Computed values

## Zr3SiO8 (space group P2/m)
DFT (PBEsol) results
lattice parameter a: 4.673 angstrom
b-axis length: 3.141 angstrom
unit cell dimension c: 9.423 angstrom
ρ_calc: 5.161 g/cm3
average nearest-neighbor distance: 1.956 angstrom
β (conventional cell): 91.49 °